With LAK on r²SCAN geometries, we obtain for a Zn atom (with a share of the trapped electrons; neighbours O at 2.03, 2.06 and 2.07 Å; nearest metal Ga at 2.56 Å; 1.42 Å from the defect) at an O vacancy (charge 0; the missing O was bonded to 1 Ga and 3 Zn; nearest metals Zn at 1.4 Å, Ga at 1.6 Å, Zn at 2.4 Å, Zn at 2.6 Å and Zn at 3.3 Å) in amorphous oxide with a metal composition of In:Ga:Zn = 1:3:6 (remark: such values missed their lab check; a learned potential made the glass; includes a lasting rearrangement of the glass; the sign means little, as η is near 1) a ⁶⁷Zn C_Q of 13.1 MHz and an asymmetry parameter of the nuclear quadrupole interaction of 0.90. Calculations on a Zn atom (bonded to 3 O; 2.57 Å from the defect) at interstitial H (charge -1; as a hydroxyl; nearest metals Zn at 2.5 Å, Zn at 2.5 Å, Zn at 2.5 Å, Zn at 2.6 Å and Zn at 3.1 Å) in a-In-Zn-O (cation ratio In:Zn = 1:5) with HSE06 on r²SCAN geometries (remark: such values missed their lab check; a learned potential made the glass; it may ionize in a larger cell; metals trap two of the electrons, and in HSE06 such forms are almost never as stable as charge +1) yield a ⁶⁷Zn C_Q of 11.7 MHz. Calculations on a Zn atom (bonded to 4 O; 2.40 Å from the defect) at an O vacancy (charge +2; the missing O was bonded to 1 Ga and 3 Zn; nearest metals Ga at 2.1 Å, Zn at 2.4 Å, Zn at 2.4 Å, Zn at 2.6 Å and Zn at 3.3 Å) in amorphous Ga-Zn oxide (Ga:Zn = 1:2) with HSE06 on r²SCAN geometries (remark: such values missed their lab check; a learned potential made the glass; includes a lasting rearrangement of the glass) yield a ⁶⁷Zn C_Q of 15.0 MHz. Calculations on a Zn atom (bonded to 4 O; 2.40 Å from the defect) at interstitial H (charge -1; as a hydroxyl; nearest metals Zn at 2.3 Å, Zn at 2.4 Å, Ga at 2.6 Å, Zn at 2.9 Å and Ga at 2.9 Å) in a-Ga-Zn-O (cation ratio Ga:Zn = 1:1) with HSE06 on r²SCAN geometries (remark: such values missed their lab check; a learned potential made the glass; metals trap two of the electrons; includes a lasting rearrangement of the glass) yield a ⁶⁷Zn C_Q of -8.5 MHz. Calculations on a Zn atom (bonded to 4 O; 3.80 Å from the defect) at an O vacancy with one H 2.2 Å away (charge -1; as H on metal; the missing O was bonded to 1 In, 1 Ga and 1 Zn; the metals nearest to the vacant site are In at 1.6 Å, Ga at 1.7 Å, Zn at 2.5 Å, Zn at 2.7 Å and Ga at 3.7 Å) in non-crystalline InGaZnO4 with r2SCAN (remark: such values missed their lab check; a learned potential made the glass; metals trap two of the electrons, and in HSE06 such forms are almost never as stable as charge +1) yield a ⁶⁷Zn C_Q of 20.9 MHz and an asymmetry parameter of the nuclear quadrupole interaction of 0.59. Calculations on a Zn atom (bonded to 4 O; 2.48 Å from the defect) (the lower in coupling of 2 such) at interstitial H (charge -1; as a hydroxyl; nearest metals Zn at 2.5 Å, Zn at 2.5 Å, Zn at 2.5 Å, Zn at 2.8 Å and Ga at 3.2 Å) in amorphous oxide with a metal composition of In:Ga:Zn = 1:1:4 with r2SCAN (remark: such values missed their lab check; a learned potential made the glass; it may ionize in a larger cell; metals trap two of the electrons, and in HSE06 such forms are almost never as stable as charge +1) yield a ⁶⁷Zn C_Q of -16.0 MHz and an asymmetry parameter of the nuclear quadrupole interaction of 0.65. Calculations on a Zn atom (bonded to 4 O at 1.94 to 2.14 Å) (the lower in coupling of 2 such) in amorphous In-Ga-Zn oxide (In:Ga:Zn = 1:1:2) (defect-free, quenched sample 7) with r²SCAN with semicore states (remark: such values missed their lab check; a learned potential made the glass) yield a ⁶⁷Zn C_Q of -23.2 MHz. Calculations on a Zn atom (bonded to 4 O; 3.86 Å from the defect) at an O vacancy (charge 0; the missing O was bonded to 2 In, 1 Ga and 1 Zn; nearest metals In at 2.3 Å, In at 2.4 Å, Zn at 2.5 Å, Ga at 3.0 Å and Zn at 3.2 Å) in amorphous oxide with a metal composition of In:Ga:Zn = 2:1:3 with LAK on r²SCAN geometries (remark: such values missed their lab check; a learned potential made the glass) yield a ⁶⁷Zn C_Q of -24.9 MHz. With r2SCAN, we obtain for a Zn atom (bonded to 4 O; 2.81 Å from the defect) at an O vacancy holding two H (charge +2; as one H on metal and a hydroxyl; the missing O was bonded to 2 Ga and 2 Zn; nearest metals Ga at 1.7 Å, Ga at 2.3 Å, Zn at 2.4 Å, Zn at 2.5 Å and Ga at 3.5 Å) in a-Ga-Zn-O (cation ratio Ga:Zn = 2:1) (remark: such values missed their lab check; a learned potential made the glass) a ⁶⁷Zn C_Q of -21.8 MHz and an asymmetry parameter of the nuclear quadrupole interaction of 0.54. With HSE06 on r²SCAN geometries, we obtain for a Zn atom (bonded to 4 O; 2.88 Å from the defect) at interstitial H (charge +1; as a hydroxyl; nearest metals Zn at 2.4 Å, Zn at 2.4 Å, Zn at 2.5 Å, Zn at 2.6 Å and In at 2.6 Å) in a-In-Zn-O (cation ratio In:Zn = 1:2) (remark: such values missed their lab check; a learned potential made the glass) a ⁶⁷Zn C_Q of 26.8 MHz. Calculations on a Zn atom (bonded to 4 O; 3.48 Å from the defect) at an O vacancy (charge +2; the missing O was bonded to 2 In and 1 Zn; nearest metals In at 1.7 Å, In at 2.4 Å, Zn at 2.8 Å, Ga at 3.1 Å and Zn at 3.5 Å) in amorphous oxide with a metal composition of In:Ga:Zn = 2:1:2 with HSE06 on r²SCAN geometries (remark: such values missed their lab check; a learned potential made the glass) yield a ⁶⁷Zn C_Q of -14.4 MHz. With LAK on r²SCAN geometries, we obtain for a Zn atom (bonded to 4 O; 3.79 Å from the defect) (the higher in coupling of 2 such) at an O vacancy with one H 3.4 Å away (charge -1; as H on metal; the missing O was bonded to 4 Zn; the metals nearest to the vacant site are In at 1.8 Å, Zn at 1.9 Å, Zn at 1.9 Å, Zn at 2.7 Å and Zn at 3.1 Å) in a-In-Zn-O (cation ratio In:Zn = 1:3) (remark: such values missed their lab check; a learned potential made the glass; it may ionize in a larger cell; metals trap two of the electrons, and in HSE06 such forms are almost never as stable as charge +1) a ⁶⁷Zn C_Q of -13.2 MHz. Calculations on a Zn atom (bonded to 4 O; 3.33 Å from the defect) at an O vacancy (charge 0; the missing O was bonded to 1 In and 3 Zn; nearest metals In at 1.5 Å, Zn at 1.9 Å, Zn at 2.2 Å, Zn at 2.9 Å and Zn at 3.3 Å) in a-In-Zn-O (cation ratio In:Zn = 1:1) with HSE06 on r²SCAN geometries (remark: such values missed their lab check; a learned potential made the glass) yield a ⁶⁷Zn C_Q of 17.9 MHz. Calculations on a Zn atom (neighbours O at 1.90, 2.05 and 2.08 Å; H at 1.66 Å; nearest metal Zn at 2.81 Å; 1.66 Å from the defect) at an O vacancy holding one H (charge -1; as H on metal; the missing O was bonded to 1 In, 1 Ga and 1 Zn; nearest metals In at 1.9 Å, Ga at 2.0 Å, Zn at 2.4 Å, In at 2.5 Å and Ga at 3.0 Å) in amorphous oxide with a metal composition of In:Ga:Zn = 3:2:1 with LAK on r²SCAN geometries (remark: such values missed their lab check; a learned potential made the glass; it may ionize in a larger cell; metals trap two of the electrons, and in HSE06 such forms are almost never as stable as charge +1; includes a lasting rearrangement of the glass) yield a ⁶⁷Zn C_Q of 30.1 MHz and an asymmetry parameter of the nuclear quadrupole interaction of 0.46. With HSE06 on r²SCAN geometries, we obtain for a Zn atom (bonded to 4 O; 2.31 Å from the defect) at an O vacancy holding two H (charge 0; as two H on metals; the missing O was bonded to 3 In; nearest metals In at 2.1 Å, In at 2.2 Å, In at 2.2 Å, In at 3.0 Å and In at 3.4 Å) in amorphous oxide with a metal composition of In:Ga:Zn = 4:1:1 (remark: such values missed their lab check; a learned potential made the glass) a ⁶⁷Zn C_Q of 23.3 MHz.